Computed values

According to DFT (r2SCAN), Na2CdGe2S6 in Cc (remark: signs depend on the cell's orientation) has an electrooptic constant r62 of 1.60 pm/V, an electrooptic constant r51 of -1.14 pm/V, an electrooptic constant r21 of 1.09 pm/V, an electrooptic constant r53 of -0.90 pm/V, an electrooptic constant r33 of 0.89 pm/V and an electrooptic constant r11 of 0.88 pm/V.

According to DFT (r2SCAN), As1 Li3 O4 in Pmn2_1 (remark: signs depend on the cell's orientation) has an electrooptic constant r33 of -0.93 pm/V, an electrooptic constant r13 of 0.41 pm/V, an electrooptic constant r23 of 0.34 pm/V, an electrooptic constant r51 of 0.32 pm/V and an electrooptic constant r42 of 0.19 pm/V.

According to DFT (r2SCAN), Ag2Ga2SeS3 in C2 (remark: signs depend on the cell's orientation) has an electrooptic constant r63 of -1.95 pm/V and an electrooptic constant r22 of -0.29 pm/V.

At the DFT (r2SCAN) level, Be3 O4 Zn1 in I-42m (remark: signs depend on the cell's orientation) shows an electrooptic constant r41 of -0.89 pm/V and an electrooptic constant r63 of -0.85 pm/V.

At the DFT (r2SCAN) level, Mg2 O7 P1 V1 in Cm (remark: signs depend on the cell's orientation) shows an electrooptic constant r62 of 1.00 pm/V, an electrooptic constant r23 of -0.79 pm/V, an electrooptic constant r53 of -0.17 pm/V and an electrooptic constant r42 of -0.05 pm/V.

At the DFT (r2SCAN) level, K3 Li1 Na2 O6 Te1 in Cc (remark: signs depend on the cell's orientation) shows an electrooptic constant r53 of -0.87 pm/V, an electrooptic constant r11 of -0.74 pm/V, an electrooptic constant r31 of -0.49 pm/V, an electrooptic constant r51 of 0.37 pm/V, an electrooptic constant r42 of 0.35 pm/V and an electrooptic constant r21 of -0.12 pm/V.

At the DFT (r2SCAN) level, AgZnPS4 in Pna21 (remark: signs depend on the cell's orientation) shows an electrooptic constant r33 of -3.25 pm/V, an electrooptic constant r51 of 2.02 pm/V, an electrooptic constant r23 of 1.72 pm/V, an electrooptic constant r13 of 1.71 pm/V and an electrooptic constant r42 of 1.59 pm/V.

At the DFT (r2SCAN) level, ordered Ga0.5Al0.5As0.5P0.5 in R3m (remark: signs depend on the cell's orientation) shows an electrooptic constant r22 of -1.22 pm/V, an electrooptic constant r33 of 1.08 pm/V, an electrooptic constant r13 of -1.04 pm/V and an electrooptic constant r51 of -0.95 pm/V.

At the DFT (r2SCAN) level, Ge1 N2 O1 Si1 in P2_1 (remark: signs depend on the cell's orientation) shows an electrooptic constant r22 of -0.86 pm/V, an electrooptic constant r32 of 0.74 pm/V, an electrooptic constant r61 of 0.64 pm/V, an electrooptic constant r12 of 0.55 pm/V, an electrooptic constant r43 of 0.48 pm/V and an electrooptic constant r52 of 0.37 pm/V.

At the DFT (r2SCAN) level, cobaltite (CoAsS) (remark: signs depend on the cell's orientation) shows an electrooptic constant r33 of 1.09 pm/V, an electrooptic constant r23 of 0.21 pm/V, an electrooptic constant r42 of 0.19 pm/V, an electrooptic constant r13 of 0.03 pm/V and an electrooptic constant r51 of 0.00 pm/V.

According to DFT (r2SCAN), Mg2 O6 Sn1 Ti1 in R3 (remark: signs depend on the cell's orientation) has an electrooptic constant r33 of 9.28 pm/V, an electrooptic constant r51 of 1.94 pm/V, an electrooptic constant r11 of -1.12 pm/V, an electrooptic constant r22 of -1.06 pm/V, an electrooptic constant r13 of 0.92 pm/V and an electrooptic constant r41 of -0.36 pm/V.

At the DFT (r2SCAN) level, Sr4O(SeO3)Se2 in Pm (remark: signs depend on the cell's orientation) shows an electrooptic constant r62 of -0.31 pm/V, an electrooptic constant r53 of -0.12 pm/V, an electrooptic constant r31 of 0.06 pm/V and an electrooptic constant r21 of 0.04 pm/V.